Calculated properties

When Heusler AlFe2V (+1% biaxial strain in the (001) plane, other dimensions held) is calculated with DFT-r2SCAN (remark: without LO-TO splitting), the highest Γ-point phonon frequency is 386 cm^-1.

We ran DFT-PBEsol on In2Ni5 (Cccm) (remark: without LO-TO splitting) and found that its highest Γ-point phonon frequency is 282 cm^-1.

We ran DFT-PBEsol on Be2Pb3S5 (I4/mmm) (remark: without LO-TO splitting) and found that its highest Γ-point phonon frequency is 694 cm^-1.

When InMnNiRh (Pmmm) is calculated with DFT-r2SCAN (remark: without LO-TO splitting), the highest Γ-point phonon frequency is 242 cm^-1.

We ran MACE-MPA-0 (machine-learned potential) on Ba4O8SbY (Cmmm) (remark: without LO-TO splitting) and found that its highest Γ-point phonon frequency is 693 cm^-1.

When CoCuNi2Rh4 (P4mm) is calculated with DFT-PBEsol (remark: without LO-TO splitting), the highest Γ-point phonon frequency is 271 cm^-1.

We ran PET-OMat-S (machine-learned potential) on Co2Pd3RuSi3 (Amm2) (remark: without LO-TO splitting) and found that its highest Γ-point phonon frequency is 393 cm^-1.

When C50H60N4S2 (P-1) (at 4 GPa) is calculated with r2SCAN+D3(BJ) (remark: without LO-TO splitting), the highest Γ-point phonon frequency is 3245 cm^-1.